Simulation summary

Formula; Symmetry; Theory; Net moment [μB/atom]
TiO2 (titanium(IV) oxide); C2/m; PBEsol; 0.0
LaThP2; P4/mmm; PBEsol; 0.0
SrPdH2; P42/mmc; r²SCAN; 0.0
ThW2Al20; Fd-3m; r²SCAN; 0.0